First-principles data

r²SCAN+rVV10 predicts that InPd3 (0001) (P6_3/mmc) (15.9 Å film) has a surface formation energy of 1.62 J/m².

PET-OMat-S (machine-learned potential) predicts that Zn3CuSr (100) (Cmcm) (6.0 Å film) has a surface formation energy of 0.65 J/m².

MEAM (force field) predicts that the (11-20) surface of PdNi (P3m1) (5.3 Å film) has a surface formation energy of 1.66 J/m².

PET-MAD-S 1.6 (machine-learned potential) predicts that the (100) surface of TiPd5Cu2 (I4/mmm) (7.9 Å film) has a surface formation energy of 1.87 J/m².

MS0 predicts that AlIn2Sb3 (100) (Cmc2_1) (8.9 Å film) (remark: doubtful: it includes the strain energy of another functional's geometry) has a surface formation energy of 0.43 J/m².

DFT (r2SCAN) gives Al5Rh2Hf (100) (I4/mmm) (6.1 Å film) a surface formation energy of 2.01 J/m².

DFT (r2SCAN) predicts that GaAgSr2 (010) (Amm2) (4.5 Å film) has a surface formation energy of 0.57 J/m².

SevenNet-l3i5 (machine-learned potential) predicts that Pt2Mg5Ba (010) (Immm) (8.2 Å film) has a surface formation energy of 0.58 J/m².

DFT (r2SCAN) gives Y2LaMg5 (100) (I4/mmm) (5.3 Å film) a surface formation energy of 0.93 J/m².

MACE-MPA-0 (machine-learned potential) gives ZrHfCS (11-20) (R3m) (6.7 Å film) a surface formation energy of 1.93 J/m².

GAM predicts that Ga3NiBa (100) (I4mm) (11.0 Å film) (remark: doubtful: it includes the strain energy of another functional's geometry) has a surface formation energy of 0.60 J/m².

PET-MAD-S 1.6 (machine-learned potential) predicts that La2BaSe3 (10-10) (P-3m1) (15.0 Å film) has a surface formation energy of 1.13 J/m².

N12 predicts that the (110) surface of RbAlS2 (Ama2) (13.1 Å film) (remark: doubtful: it includes the strain energy of another functional's geometry) has a surface formation energy of 0.50 J/m².

hybrid DFT (HSE06) predicts that the (10-11) surface of Sc2Hf3N4 (P-3m1) (5.4 Å film) (remark: doubtful: it includes the strain energy of another functional's geometry) has a surface formation energy of 2.30 J/m².

DFT (r2SCAN) predicts that the (101) surface of ZnAl2Se4 (I-42m) (14.6 Å film) has a surface formation energy of 0.60 J/m².

hybrid DFT (HSE06) gives Pd3Te2 (100) (Cmcm) (3.9 Å film) (remark: doubtful: it includes the strain energy of another functional's geometry) a surface formation energy of 0.31 J/m².